DFT results

HBr on clean NiSi(010) (Pnma setting, b the shortest axis), associative (non-dissociative) adsorption at 0.89 nm⁻² by rev-vdW-DF2 (remark: the thin slab distorts; the surface is metastable, as it has a lower form; at best metastable, as a reacted form is lower in r2SCAN+rVV10) → shortest Br(adsorbate)-Ni(surface) bond length 2.70 Å
reaction SiF* + H* → HF* + Si* on Si-terminated MnP-type RhSi(011) (axes b < a < c) by rev-vdW-DF2 (remark: not checked against measurements) → reaction energy at infinite separation of the adsorbed species 1.26 eV
loss of one O atom from adsorbed HCHO to the surface, forming CH2* and O*, on Si-terminated Mo3Si(110) by RPBE//rev-vdW-DF2 → reaction barrier measured from the adsorbed reactant 0.76 eV, transition-state energy relative to the gas-phase reactant 0.10 eV
bare bixbyite In2O3(111), Si atom (in C3H9Si; bonded to 3 C, and to O of the surface) of the adsorbed product of the step SiMe3(NMe2) → SiMe3* + NMe2*, coverage 0.56 per nm² by PBEsol ΔSCF on r²SCAN+rVV10 geometries (remark: its lab check passed, but had no case like this; the product may have lower forms) → Si 2p3/2 core-electron binding energy (CEBE) from the adsorbate-free substrate's vacuum level on a scale anchored to one measured line 105.85 eV
Ag ad-cluster of 3 atoms on Pt(111), most stable horizontal arrangement by r²SCAN+rVV10 (remark: the program warned about an electronic state) → shortest Ag-Ag internuclear distance in the cluster 2.83 Å, shortest adsorbate–Pt(surface) distance 2.72 Å, total Bader charge of the cluster 0.67 e, μ_spin(cluster), Hirshfeld 0.0 μB, metal–support adhesion energy of the whole cluster, with the free cluster held in its adsorbed shape (positive if bound) 6.78 eV
the aqueous conversion of [Ta(C5H7O2)(OH)4] (octahedral, singlet, ligand bound by 2 carbonyl O) to [Ta(C5H7O2)(OH)4(H2O)] (pentagonal bipyramidal, singlet, ligand bound by 2 carbonyl O), balanced by liquid water; ligand, in any protonation state: acetylacetonate by ωB97M-V/SMD//B3LYP-D4 with no outer waters (remark: not checked against measurements) → standard Gibbs free energy change at 25 °C 34.5 kJ mol⁻¹
free-standing 2H-WS2 ML with Mn at one W site and an H atom adsorbed beside it by HSE06 (remark: such sites, shapes and spins missed their lab check) → Bader charge of the Mn atom in charge state 0 1.12 e, d_min(H–S) in charge state 0 1.35 Å, height of the H atom above the outermost atomic plane (q = 0) 1.11 Å, Bader charge of the H atom in charge state 0 0.03 e, total spin moment, charge state -1 3 μB, d_min(Mn–S) in charge state -1 2.28 Å
pristine Co(0001), surface Co atom (bonded to 9 Co, and to N of the adsorbate; level with the adsorbate-free surface's top heavy atom) beside intact adsorbed pyrrole, adsorption density 1.19 nm⁻² by PBEsol ΔSCF on r²SCAN+rVV10 geometries (remark: its lab check passed, but had no case like this; its calibration, in a metal, may not carry over; about the mean of a spin-split line) → cobalt 2p3/2 electron binding energy below the Fermi level after calibration against a single experimental peak 778.23 eV
unimolecular gas-phase decomposition of NiCl2(C2H4) to NiCl2 + C2H4 by CCSD(T)//ωB97X-D3(BJ) (remark: not checked against measurements) → BDE at 0 K 0.64 eV
low-density a-InGaZnO4 model with ρ = 5.24 g·cm⁻³, In atom (bonded to 5 O and 1 H; to 5 O without the defect; 1.94 Å from the defect) at an O vacancy holding one H (charge +1; as H on metal; the missing O was bonded to 2 In and 1 Zn; nearest metals In at 2.0 Å, In at 2.1 Å, Zn at 2.2 Å, Zn at 3.1 Å and Ga at 3.2 Å) by r2SCAN (remark: not checked against measurements; a learned potential made the glass; without the cell's charged background, about 0.2 eV higher per unit of positive charge; with the core hole its sign may differ) → initial-state chemical shift of the In 1s binding energy from its mean in the defect-free film 0.30 eV, ΔEB(In 1s, initial state) with respect to the same site in the defect-free cell 0.54 eV
AlIr(110) slab in Pm-3m, No. 221, relaxed 1×1 slab, Ir–Al-terminated on both sides, thickness 16.9 Å, interlayer spacing 2.12 Å at the cleavage plane by r2SCAN → work function φ 5.12 eV
Al2O3, oxygen recoil atom, corundum structure, PKA coordinated by 4 Al, 190-atom supercell at 0 K, recoil direction [1 -0.64 -0.36 -0.5], 54° from the direction to a bonded neighbor, impact parameter 0.7 Å with the O atom 2.6 Å ahead, single trajectory, PKA energy 32.6 eV by PBEsol on r²SCAN geometries (remark: not checked against measurements) → stored energy of the relaxed damage 10.60 eV
monoclinic HfO2(001) slab supported on non-crystalline SiO2, Si atom (bonded to 2 O at 1.67 to 2.00 Å and 1 Si at 2.58 Å; 3.3 Å from the defect's centre; 2.6 Å into the amorphous SiO2 from the interface) at interstitial Hf (charge -2; 1.1 Å into the amorphous SiO2 from the interface) in a stack by HSE06 ΔSCF (remark: atoms' shifts narrowly missed their lab check; one small model of the interface; includes a wider rearrangement of the stack; atoms move off their sites; the frozen core made Si's shifts 12% too large in test molecules) → Si 2p core-electron binding energy shift (ΔCEBE), zeroed at the interior average of the amorphous SiO2 film without the defect -4.84 eV
amorphous hydrogenated silicon carbonitride (a-SiCN:H) containing 39 at.% hydrogen (Si36N22C28H54 model), reaction Si-CH3 + HCl → Si-Cl + CH4 of one molecule with one Si-CH3 bond, for a single Si–C bond of 1.87 Å chosen as representative, the attacked Si having 1 H and 3 C nearest neighbours and the leaving C having 3 H and 1 Si, at 105°, 113° and 114° to the bond by PBE0-D3(BJ) on r²SCAN+rVV10 geometries (remark: the same calculation in r2SCAN+rVV10 missed its lab check on reaction energies; the glass is a bond-switching model) → final-state energy relative to the free reactant molecule and pristine glass (by-product in the gas phase, negative if exoergic) -1.17 eV
reaction TaH3Cp2* → TaH2Cp2* + H* on Si-terminated TaSi2(10-12) by optB88-vdW//rev-vdW-DF2 (remark: the same calculation in rev-vdW-DF2 missed its lab check; it probably has a faster way to split) → reaction barrier measured from the adsorbed reactant 0.25 eV, transition-state energy relative to the gas-phase reactant -1.17 eV
Ga2O3 in the amorphous state, Ga atom (neighbours O at 1.81, 1.83, 1.90 and 1.90 Å; nearest metal Ga at 3.02 Å; 4.14 Å from the defect) at interstitial H (charge 0; as H on metal; nearest metals Ga at 1.8 Å, Ga at 1.9 Å, Ga at 2.4 Å, Ga at 2.9 Å and Ga at 3.0 Å) by LAK on r²SCAN geometries (remark: a learned potential made the glass; the structure isn't a minimum in HSE06; the isotropic part lacks core polarization; this form is never the stable one in HSE06) → a_iso for ⁶⁹Ga 27.8 MHz, principal hyperfine parameter Aii(⁶⁹Ga), smallest by absolute value 24.6 MHz, intermediate-magnitude principal value of the ⁶⁹Ga hyperfine tensor 24.8 MHz, ⁶⁹Ga hyperfine coupling Azz (largest-magnitude principal value) 34.0 MHz